Cu3NiTe4 (P-43m, No. 215) was studied in MACE-MPA-0 (machine-learned potential), where its formation energy equals -0.08 eV per atom.
LaIrAl3 (I4mm, No. 107) was studied in MACE-MPA-0 (machine-learned potential), where its volume equals 20.4 Å³ per atom.
Within GGA-PBEsol, Ga substituting for Al (5-fold site) in BaAuAl6 (P4/mmm) (1 in 24) is found to have a density of states within about 0.4 eV of the Fermi level of 0.254 states/eV per atom.
Within GGA-PBEsol, Zr3Pt3ZnGa2 (Amm2, No. 38) is found to have a formation energy of -0.96 eV per atom.
Within HSE, a neutral gold vacancy (V_Au) in AuCu3 (I4/mmm, No. 139) (32-atom cell, Cu-rich growth conditions) (remark: doubtful: it includes the strain energy of another functional's geometry) is found to have a formation energy of 1.12 eV.
A hafnium-on-calcium substitution (Hf_Ca) (next to 3 Ca, 1 Mg and 12 Pd) in Ca3MgPd8 (R3m, No. 160) (1/12 substitution) was studied in r²SCAN, where its density of states within about 0.4 eV of the Fermi level equals 0.556 states/eV per atom.
An arsenic-on-sulfur substitution (As_S) (site 1 of 2) in UScS3 (Cmcm, No. 63) (16.7% As doping) was studied in HSE, where its net spin moment of the cell equals 4.772 μB and its largest spin moment on one atom equals 2.281 μB.
The (11-20) surface of HfZrCN (P3m1) (8.0 Å film) was studied in GGA-PBEsol, where its density of states within about 0.2 eV of the Fermi level equals 0.405 states/eV per atom.
La3NiCu3 (C2/m, No. 12) was studied in vdW-DF (remark: doubtful: it includes the strain energy of another functional's geometry), where its formation energy equals -0.27 eV per atom.
Within mBEEF, PdAu2Zn6 (C2/m, No. 12) (remark: doubtful: it includes the strain energy of another functional's geometry) is found to have a formation energy of -0.30 eV per atom.
Within r2SCAN+D3(BJ)-ATM, TiNb2Mo3(010) surface (Cmm2, No. 35) (9.0 Å slab) is found to have a work function of 4.56 eV.
Within r²SCAN, TiSi3C4 (Cm, No. 8) is found to have a volume of 11.0 Å³ per atom.
Within r²SCAN, a (100)-oriented surface of gadolinium vanadate (GdVO4) (I41/amd, No. 141) (7.2 Å slab) is found to have an ionization potential of 7.55 eV.
Al substituting for Zn (site 2 of 3) in Ca2Pt3PdZn4 (C222) (1 in 12) was studied in HSE, where its substitution energy equals -0.87 eV.
Within TM, Ag13In2(100) surface (P-1, No. 2) (9.9 Å slab) is found to have a density of states within about 0.2 eV of the Fermi level of 0.292 states/eV per atom.
Within r2SCAN+rVV10, a neutral hafnium self-interstitial (Hf_i) in ordered BaHf0.5Zr0.5O3 (Fm-3m, No. 225) (40-atom supercell) (remark: doubtful: the moment doesn't fit the electron count, so bands are partly filled on this k-mesh) is found to have a calculated widest gap near the Fermi level of 2.520 eV and a calculated gap between filled and empty levels of 0.000 eV.
A tellurium-on-zinc substitution (Te_Zn) in zinc oxide (ZnO) (1/18 substitution) was studied in GW (G₀W₀@r2SCAN), where its calculated gap between filled and empty levels equals 1.457 eV.
Within r2SCAN+SOC, a tungsten-on-scandium substitution (W_Sc) in CrB-type scandium monosilicide (1/14 substitution) (remark: doubtful: it includes the strain energy of another functional's geometry) is found to have a substitution energy of 2.19 eV.
AlGa2N3(100) surface (Cmc21, No. 36) (9.5 Å slab) was studied in r²SCAN, where its surface energy equals 2.00 J/m².
An indium-on-manganese substitution (In_Mn) in MnFe3Se4 (P-42m, No. 111) (1/4 substitution) was studied in rev-vdW-DF2, where its density of states within about 0.4 eV of the Fermi level equals 0.941 states/eV per atom, its spin polarisation near the Fermi level equals -25.71 %, its net spin moment of the cell equals 3.412 μB and its largest spin moment on one atom equals 2.492 μB.
A titanium-on-scandium substitution (Ti_Sc) in ScIn2N3 (P-3m1, No. 164) (1/4 substitution) was studied in r²SCAN, where its net spin moment of the cell equals 0.958 μB and its largest spin moment on one atom equals 0.706 μB.
Within HSE, CaLa2SnN (P4/mmm, No. 123) is found to have a density of states within about 0.4 eV of the Fermi level of 0.365 states/eV per atom.
AuBiOSe (Cmme, No. 67) was studied in r²SCAN, where its volume equals 19.7 Å³ per atom.
Hf2TaSe4Te2 (C2/m, No. 12) was studied in SCAN+rVV10, where its density of states within about 0.2 eV of the Fermi level equals 0.344 states/eV per atom.